Calculated properties

## hexagonal osmium (Os) (space group P6_3/mmc, hexagonal), substitutional Li impurity (Li(Os))
r2SCAN results
remark: not checked against measurements
E_sol(Li) vs. bulk Li: 1.28 eV